- KLiMnCl6 in #149: r2SCAN meta-GGA (remark: doubtful) mean electron effective mass 7.13 m_e
- LiFeSn2O6 in #146: SCAN (remark: doubtful) mean electron effective mass 3.52 m_e
- Cs2SCl4Br2 in #139: DFT (PBEsol) mean electron effective mass 0.52 m_e
- chalcopyrite CdGeAs2 in I-42d: HSE06 hybrid DFT mean electron effective mass 0.03 m_e; vs experiment: electron mass = 0.035 m_e (chalcopyrite, 300 K)
- AgGaSeS in Pc: AK13 mean electron effective mass 0.25 m_e
- Pb2Sn6Se5S3 in #8: r²SCAN+rVV10 mean electron effective mass 0.20 m_e
- Au3VSe4 in #215: HSE06 hybrid DFT mean electron effective mass 1.25 m_e
- Zn4SeTe2S in #8: DFT-LDA mean electron effective mass 0.12 m_e
- SrSbAsO6 in #149: DFT (PBEsol) mean electron effective mass 0.42 m_e
- Ca4AlGa3As4O4 in #8: DFT (PBEsol) mean electron effective mass 0.30 m_e
- SnHg3S4 in I-42m: r2SCAN meta-GGA mean electron effective mass 0.31 m_e
- Li4Tl2Al2SeS7 in #1: DFT (PBEsol) mean electron effective mass 0.36 m_e
- RaCd2P2 in #139: mTASK mean electron effective mass 0.27 m_e
- CdSnHg2Se4 in #31: N12 mean electron effective mass 0.37 m_e
- SrHN in I4mm: DFT (PBEsol) mean electron effective mass 0.29 m_e
- LiMnCl3 in #148: WC mean electron effective mass 2.49 m_e